{"compound": "Fe₂Co", "space_group": "P3̄m1", "method": "PBEsol", "bulk modulus K [GPa]": 216}
{"compound": "TiTaW₂", "space_group": "Imm2", "method": "PET-OMat-S (machine-learned potential)", "bulk modulus K [GPa]": 206}
{"compound": "W4Mo5", "space_group": "I4/mmm", "method": "PET-OMAD-S (machine-learned potential)", "bulk modulus K [GPa]": 276}
{"compound": "MnPtS4", "space_group": "P2/m", "method": "r2SCAN+rVV10", "bulk modulus K [GPa]": 41}
{"compound": "Be₂Ge₂PSbAs₂", "space_group": "C2", "method": "PBEsol", "bulk modulus K [GPa]": 73}
{"compound": "Hf₂Te₃Se₅", "space_group": "Pm", "method": "PET-OMAD-S (machine-learned potential)", "bulk modulus K [GPa]": 34}
{"compound": "Ti₂TaAlC₂", "space_group": "P3̄m1", "method": "HSEsol", "bulk modulus K [GPa]": 203}
{"compound": "TiSnSe₄", "space_group": "P2/c", "method": "MACE-MPA-0+D3(BJ) (machine-learned potential)", "bulk modulus K [GPa]": 32}
{"compound": "ZrV2Ga4", "space_group": "I4/mmm", "method": "PET-OMat-S (machine-learned potential)", "bulk modulus K [GPa]": 123}
{"compound": "V₃Mo₃Sb₂", "space_group": "R32", "method": "PET-OMAD-S (machine-learned potential)", "bulk modulus K [GPa]": 204}
{"compound": "Ni₉Hf₄Ti₅", "space_group": "P31m", "method": "MACE-MPA-0 (machine-learned potential)", "bulk modulus K [GPa]": 133}
{"compound": "Ba₂InSnAs", "space_group": "P2₁/m", "method": "r2SCAN", "bulk modulus K [GPa]": 26}